Formula	System	Method	Remark	E$_{t}$ − E$_{v}$ (+2/+1), a-Al$_{2}$SiO$_{5}$ [eV]	E$_{c}$ − E(+2/+1), amorphous Al$_{2}$SiO$_{5}$ [eV]
a Ga vacancy near the interface of Al2SiO5 on GaN(0001)	0.8 Å into the GaN from interface 1, the Ga face, (0001), of GaN against Al2SiO5, at a site bonded to 3 N + 1 O	HSE06 hybrid DFT	one site in one model; a metastable level; the defect moves or rebonds away from this site; includes a wider rearrangement of the stack; not converged with the cell's size; this method missed its lab check	2.01	3.70